Calculated properties

tetragonal K<sub>2</sub>TeCl<sub>4</sub>I<sub>2</sub> (I4/m, No. 87) by DFT (PBEsol) → directionally averaged hole effective mass (harmonic mean) 1.469 m_0, G<sub>Hill</sub> 4.37 GPa, Young's modulus (Voigt–Reuss–Hill average) 11.31 GPa, C11 13.39 GPa, C12 3.64 GPa